First-principles data

With r2SCAN+rVV10, we obtain for monoclinic (P21/c) ZrO2 with Al on 6.25% of the cation sites and compensating vacancies on 1.56% of the O sites (clamped to the polar phase's (001) plane at -2% biaxial strain, in its own lowest orientation, one quasi-random Zr30Al2O63 cell) a Q$_{Bader}$(Al), mean of 2.59 e, a Q$_{Bader}$(Zr), mean of 2.67 e and a Q$_{Bader}$(O), mean of -1.36 e.

With rev-vdW-DF2//r2SCAN+rVV10, we obtain for the reaction MoO2(acac)2 → C10H13MoO6* + H* (by C-H scission; MoO2(acac)2 = bis(acetylacetonato)dioxomolybdenum) at a full inhibitor layer of bis(dimethylamino)dimethylsilane (bound by SiMe2(NMe2)2 → SiC6H17N2* + ½ H2; 2.0 per nm²) on clean Mo(110) (1.54 nm² cell) (remark: not checked against measurements; the adsorbed precursor is ionized, so this holds only at about one per cell; the inhibitors move aside, over an unknown barrier) an activation energy E$_a$ referenced to the adsorbed state of 1.02 eV.

With r²SCAN, we obtain for C1 (CaF2-type) CoSi$_2$ with Al substituted on Co sites at the Σ11 (113)[1$\bar{1}$0] symmetric tilt grain boundary (one solute atom per 0.94 nm²) (remark: not checked against measurements; the host has moments that may be an artifact; the fracture surfaces are metastable) a Rice-Wang change in work of separation per solute atom, solute left in its as-cleaved position (negative if embrittling) of -1.27 eV, a change in the Griffith work of interfacial separation due to the solute (solute left at the site where cleavage finds it) of -0.22 J m-2 and an E$_{seg}$^FS (substitutional in bulk CoSi$_2$ → as-cleaved surface site, negative = bound) of -2.16 eV.

With HSE06 on r2SCAN geometries, we obtain for a Ga atom (bonded to 4 O at 1.81 to 1.94 Å) in amorphous In-Ga-Zn oxide (In:Ga:Zn = 1:3:2) (defect-free, quenched sample 3) (remark: such values missed their lab check; a learned potential made the glass) a nuclear quadrupole coupling constant C_Q of ⁷¹Ga of -18.7 MHz.

With optB88-vdW//r2SCAN+rVV10, we obtain for the reaction O-H* + Ru(tmm)(CO)3 → O-Ru(CO)3(tmm·H)* (Ru(tmm)(CO)3 = tricarbonyl(trimethylenemethane)ruthenium) at a full inhibitor layer of (dimethylamino)trimethylsilane (bound by SiMe3(NMe2) + H* → SiC3H9* + C2H7N; 2.5 per nm²) on amorphous RuO$_2$ film on Ru(0001) bearing 3.8 OH/nm² (model of the native oxide on Ru) (1.57 nm² cell) (remark: not checked against measurements; a surface atom is drawn up, over an unknown barrier; from a constrained structure, not a true saddle; its electronic state is in doubt; one patch of a glass that a learned potential made; the true top may be higher) a transition-state energy referenced to the reactants at infinite separation of 1.57 eV, an activation energy E$_a$ referenced to the adsorbed state of 2.24 eV and an E$_{TS}$(inhibited) − E$_{TS}$(uninhibited), each at its best site of 1.75 eV.

With binary-encounter-Bethe (BEB) theory on Hartree-Fock orbitals with an ωB97M-V threshold, we obtain for gaseous SiMe2Et (name: ethyldimethylsilicon) (remark: not checked against measurements) an electron-impact total ionization cross section (TICS) at 50 eV of 14.5 Å², an electron-impact total ionization cross section (TICS) at 70 eV of 15.1 Å², an electron-impact total ionization cross section (TICS) at 100 eV of 14.4 Å², an electron-impact total ionization cross section (TICS) at 200 eV of 11.1 Å², an electron-impact total ionization cross section (TICS) at 500 eV of 6.39 Å² and an electron-impact total ionization cross section (TICS) at 1000 eV of 3.84 Å².

Calculations on the etch step (*Ge)(*GeH)(*Si)SiH + HF(g) + H2O(g) → (*Ge)(*GeH)(*Si)SiF + H2(g) + H2O(g) (HF replacing H, with H2O as the proton's relay) on Si0.5Ge0.5(100)-(2×1), with one H on each dimer atom (at a site where one Si atom starts bonded to H at 1.49, Si at 2.36, Ge at 2.40, Ge at 2.45 Å, 1.22 nm² cell) with rev-vdW-DF2//r2SCAN+rVV10 (remark: not checked against measurements; one random arrangement of the alloy) yield a total binding energy of the two co-adsorbed molecules before reaction (negative if bound) of -0.67 eV, a ΔE$_{rxn}$ (separated reactants → separated products) of -1.00 eV, a ΔE$_{rxn}$ (separated reactants → adsorbed products, before desorption) of -1.34 eV and a ΔE$_{des}$ for both gaseous products of 0.34 eV.

With r2SCAN+rVV10, we obtain for Ge-doped polar orthorhombic ZrO$_2$ (Pca2₁) with Ge on 6.25% of cation sites (clamped to the polar phase's (111) plane at +2% biaxial strain, in its own lowest orientation, one quasi-random Zr30Ge2O64 cell) (remark: not checked against measurements; the best-oriented polar phase is strongly distorted) a shortest lattice parameter of the pseudocubic cell of 5.074 Å, a b$_{pc}$ (a$_{pc}$ ≤ b$_{pc}$ ≤ c$_{pc}$) of 5.088 Å and a longest pseudocubic lattice parameter of 5.346 Å.

With GGA-PBEsol, we obtain for HfO$_2$ in the tetragonal P42/nmc phase (clamped to the polar phase's (001) plane at -1% biaxial strain, in its own lowest orientation) (remark: not checked against measurements) a shortest lattice parameter of the pseudocubic cell of 4.968 Å, a b$_{pc}$ (a$_{pc}$ ≤ b$_{pc}$ ≤ c$_{pc}$) of 5.065 Å and a longest pseudocubic lattice parameter of 5.176 Å.

Calculations on surface-bound CCHC on (210)-oriented HfSi (silicon termination, axial lengths b < c < a) with rev-vdW-DF2 yield a d(C_ads–Si_surf), shortest of 1.91 Å, a d(C_ads–Hf_surf), shortest of 2.15 Å, a length of the longest C-C bond within the adsorbed species of 1.44 Å and a d(C–H) in the adsorbate of 1.10 Å.

With ωB97M-V//ωB97X-D3(BJ), we obtain for the gas-phase dissociative ionization e⁻ + BMe(NEt2) → BMe⁺ + NEt2 + 2 e⁻ (remark: not checked against measurements) a 0 K thermochemical limit for the reaction of 12.76 eV.

With transition-state theory on rev-vdW-DF2//r2SCAN+rVV10, we obtain for the reaction O-H* + Mo(NMe2)4 → O-Mo(NMe2)3* + HNMe2 (Mo(NMe2)4 = tetrakis(dimethylamido)molybdenum) on β-Si$_3$N$_4$(0001) with 6.0 OH/nm² and 6.0 NH/nm² (1.50 nm² cell, gas at 10 Pa) (remark: this method missed its lab check on sticking probabilities; from a constrained structure, not a true saddle; the slab has a lower form; with estimated vibrations) an Arrhenius activation energy for reaction from the adsorbed state (250 °C) of 0.61 eV, a log10(k/s⁻¹) from the adsorbed state at 250 °C of 4.0 and a log10 of the fraction of impinging molecules that react at 250 °C of -6.9.

With r2SCAN+rVV10, we obtain for GaN (10$\bar{1}$0) surface, bare before adsorption, with 6.1 × 10¹⁴ F atoms/cm² adsorbed (0.99 nm² cell) (remark: a rebuilt layer, which a real surface needn't reach) a broken back-bond count per simulation cell of 6.

Calculations on Pt2Mo-type Ni$_2$V (Immm) (r2SCAN structure, axes a < b < c) with LAK yield a G/A (ballistic) across (111) of 1.31 ×10¹⁵ S/m².

Calculations on the abstraction IrF$_6$(g) + SiCl$_3$(g) → IrF$_5$(g) + SiCl$_3$F(g) with ωB97X-D3(BJ) (remark: a ground state's spin is unsure) yield a ΔS$_{rxn}$ at 298 K and 1 bar of 25.9 J/(mol K) and a zero-point vibrational energy contribution to the heat of reaction of -0.6 kJ/mol.

With ωB97M-V//r2SCAN+rVV10, we obtain for a full inhibitor layer of (dimethylamino)trimethylsilane (bound by SiMe3(NMe2) + H* → SiC3H9* + C2H7N) on amorphous Al2O3 with 7.2 OH per nm² (1.11 nm² cell, 2.7 molecules per nm²) (remark: r2SCAN+rVV10 missed its lab check on layers' densities and losses; one patch of a glass that a learned potential made; the slab has a lower form) a layer-averaged reaction energy per molecule of -1.10 eV and a reaction energy for reinstating the most weakly bound molecule in the layer of -1.13 eV.